DFT results

We ran r2SCAN ΔSCF on r2SCAN+rVV10 geometries on a surface Al atom (bonded to 3 O, and to C of the adsorbate; 0.4 Å above the adsorbate-free surface's top heavy atom; one of 2 alike) beside intact adsorbed AlMe2Cl on bare (0001) surface of α-Al₂O₃ (0.73 nm⁻² coverage) (remark: its lab check passed, but had no case like this; its calibration, in a metal, may not carry over) and found that its aluminum 2p3/2 ionisation energy referred to the adsorbate-free surface's vacuum level after calibration against a single measured line is 78.94 eV. When a surface Al atom (bonded to 3 N, and to Cl of the adsorbate; level with the adsorbate-free surface's top heavy atom; one of 2 alike) beside intact adsorbed AlCl3 on clean AlN(10-10) (1.08 nm⁻² coverage) is calculated with HSE06 ΔSCF on r2SCAN+rVV10 geometries (remark: its lab check passed, but had no case like this; its calibration, in a metal, may not carry over; at best metastable, as a reacted form is lower), the aluminum 2p3/2 ionisation energy referred to the adsorbate-free surface's vacuum level after calibration against a single measured line is 77.92 eV.